Compound; System; Functional; Remark; Energy difference ΔE with respect to the polar phase [meV per 5-atom cell]
single quintuple layer of Ga2SSe2 in the α-In2Se3 type with S-Ga-Se-Ga-Se atomic sheets from the bottom; polar form: fourfold metal down, structure: reversed, fourfold metal up, lattice of the polar form; LDA; "not checked against measurements; the gap closes away from the polar form, so it's sensitive to the k-mesh"; 32.00